First-principles data

CH3NH2 adsorbed on Mo(111) by r2SCAN+rVV10//rev-vdW-DF2 (remark: the same calculation in rev-vdW-DF2 missed its lab check on binding energies) -> harmonic ΔG_ads at 200 °C, 10 Pa -0.19 eV, harmonic ΔG_ads at 300 °C, 10 Pa 0.04 eV, harmonic ΔG_ads at 400 °C, 10 Pa 0.27 eV
adsorbed CH3CCH on Al-terminated Al3Ta(110) by optB88-vdW//rev-vdW-DF2 (remark: the same calculation in rev-vdW-DF2 missed its lab check on binding energies) -> harmonic ΔG_ads at 200 °C, 10 Pa -0.37 eV, harmonic ΔG_ads at 300 °C, 10 Pa -0.10 eV, harmonic ΔG_ads at 400 °C, 10 Pa 0.16 eV
H2 adsorbed on Si-terminated NiSi2(111) by optB88-vdW//rev-vdW-DF2 (remark: the same calculation in rev-vdW-DF2 missed its lab check on binding energies) -> harmonic ΔG_ads at 200 °C, 10 Pa 0.60 eV, harmonic ΔG_ads at 300 °C, 10 Pa 0.72 eV, harmonic ΔG_ads at 400 °C, 10 Pa 0.85 eV
AlCl(ads) on Ru(0001) by r2SCAN+rVV10//rev-vdW-DF2 (remark: the same calculation in rev-vdW-DF2 missed its lab check on binding energies) -> harmonic ΔG_ads at 200 °C, 10 Pa -2.41 eV, harmonic ΔG_ads at 300 °C, 10 Pa -2.19 eV, harmonic ΔG_ads at 400 °C, 10 Pa -1.96 eV
cyclo[C(CH3)(SiI3)CHCHCHCH] on Si-terminated PtSi(011) (axes b < a < c) by r2SCAN+rVV10//rev-vdW-DF2 (remark: the same calculation in rev-vdW-DF2 missed its lab check on binding energies) -> harmonic ΔG_ads at 200 °C, 10 Pa -0.68 eV, harmonic ΔG_ads at 300 °C, 10 Pa -0.35 eV, harmonic ΔG_ads at 400 °C, 10 Pa -0.02 eV
CH3CHO/RhAl(110) with mixed Al/Rh termination by r2SCAN+rVV10//rev-vdW-DF2 (remark: the same calculation in rev-vdW-DF2 missed its lab check on binding energies) -> harmonic ΔG_ads at 200 °C, 10 Pa 0.17 eV, harmonic ΔG_ads at 300 °C, 10 Pa 0.45 eV, harmonic ΔG_ads at 400 °C, 10 Pa 0.72 eV
SiH3CH3 adsorbed on Ni/Si-terminated NiSi(111) by rev-vdW-DF2 (remark: this method missed its lab check on binding energies) -> harmonic ΔG_ads at 200 °C, 10 Pa 0.66 eV, harmonic ΔG_ads at 300 °C, 10 Pa 0.87 eV, harmonic ΔG_ads at 400 °C, 10 Pa 1.07 eV
Ni(CH2CHCH2)Cp adsorbed on Ni-terminated δ-Ni2Si(100) (axes b < a < c) by r2SCAN+rVV10//rev-vdW-DF2 (remark: the same calculation in rev-vdW-DF2 missed its lab check on binding energies) -> harmonic ΔG_ads at 200 °C, 10 Pa -2.14 eV, harmonic ΔG_ads at 300 °C, 10 Pa -1.84 eV, harmonic ΔG_ads at 400 °C, 10 Pa -1.54 eV
BCl3 adsorbed on Ir(111) by rev-vdW-DF2 (remark: this method missed its lab check on binding energies) -> harmonic ΔG_ads at 200 °C, 10 Pa 0.00 eV, harmonic ΔG_ads at 300 °C, 10 Pa 0.25 eV, harmonic ΔG_ads at 400 °C, 10 Pa 0.50 eV
adsorbed CH3C(CH3)NH on Si-terminated Mo3Si(110) by optB88-vdW//rev-vdW-DF2 (remark: the same calculation in rev-vdW-DF2 missed its lab check on binding energies) -> harmonic ΔG_ads at 200 °C, 10 Pa 0.06 eV, harmonic ΔG_ads at 300 °C, 10 Pa 0.35 eV, harmonic ΔG_ads at 400 °C, 10 Pa 0.64 eV
CH3F adsorbed on tetragonal MoSi2(110) with mixed Mo/Si termination by optB88-vdW//rev-vdW-DF2 (remark: the same calculation in rev-vdW-DF2 missed its lab check on binding energies) -> harmonic ΔG_ads at 200 °C, 10 Pa 0.61 eV, harmonic ΔG_ads at 300 °C, 10 Pa 0.82 eV, harmonic ΔG_ads at 400 °C, 10 Pa 1.02 eV
HF(ads) on Rh(211) by optB88-vdW//rev-vdW-DF2 (remark: the same calculation in rev-vdW-DF2 missed its lab check on binding energies) -> harmonic ΔG_ads at 200 °C, 10 Pa 0.59 eV, harmonic ΔG_ads at 300 °C, 10 Pa 0.79 eV, harmonic ΔG_ads at 400 °C, 10 Pa 0.98 eV